Ti2TaNi2PdGe3 (Amm2); PBEsol; mean nearest-neighbour (NN) distance of nickel for a coordination number of 4: 2.385 Å